Calculated properties

Mo(110), with half a layer of O in threefold hollows (2×1), recoil ejection of Mo from the surface, kick along the outward normal to the Mo atom, which has 10 Mo-Mo and 1 Mo-O bonds to the surface and lies 1.20 Å below the highest atom, 1.12 nm² cell at 0 K, one trajectory after a recoil of 9.246 eV / r2SCAN molecular dynamics / kinetic energy of Mo along the surface normal at t = 13.78 fs: 7.69 eV / kinetic energy of Mo along the surface normal at t = 25.75 fs: 6.16 eV / kinetic energy of Mo along the surface normal at t = 41.68 fs: 5.03 eV / kinetic energy of Mo along the surface normal at t = 59.28 fs: 4.03 eV / kinetic energy of Mo along the surface normal at t = 77.28 fs: 3.20 eV / kinetic energy of Mo along the surface normal at t = 98.28 fs: 2.23 eV